Calculated properties

We ran rev-vdW-DF2 on Al(N(CH3)2)2F adsorbed on Al-terminated D0₂₃-ZrAl3(110) and found that its adsorbate Al–F bond length is 1.85 Å.